cubic Ba1 Pd1 Te1 in P2_13; r2SCAN; magnetization M 0.0 Bohr magnetons per atom
LaCu3Rh4O12 in Im-3; r2SCAN; crystal density 7.50 g cm⁻³; E_coh 4.84 eV/atom
trigonal F6 Pt1 Rb2 in P-3m1; r2SCAN+rVV10; formation energy from the elements -2.4 eV/atom
monoclinic Cr1 Mn1 O6 Sc2 in P2_1/c; r2SCAN; mean atomic volume 10 A^3/atom
tetragonal Co1 Ni1 Si4 in P4/mmm; r2SCAN; mean atomic volume 13 A^3/atom
triclinic SiHBr3·H2O in P1; rVV10; mean atomic volume 20 A^3/atom
half-Heusler LiCaAs; HSE06; mean atomic volume 24 A^3/atom
tetragonal Au1 Cu3 Ho2 Si4 in P-4m2; r2SCAN; crystal density 8.58 g cm⁻³; density of states at the Fermi level 0.19 per eV per atom
rhombohedral Cs1 Cu3 K2 P2 in R-3m; r2SCAN; mean atomic volume 25 A^3/atom
Cs2Fe2OCl6 in P-1; r2SCAN+U+rVV10; magnetization M 0.0 Bohr magnetons per atom
triclinic Al1 Na1 O6 Si2 in P1, NSP calculation; r2SCAN; crystal density 2.33 g cm⁻³; E_coh 6.04 eV/atom; vs experiment: Al1 Na1 O6 Si2 (jadeite, C2/c): density = 3.315 g/cm³ (293 K)
orthorhombic Ni1 O3 Rb3 in Amm2; r2SCAN; crystal density 4.14 g cm⁻³; E_coh 3.45 eV/atom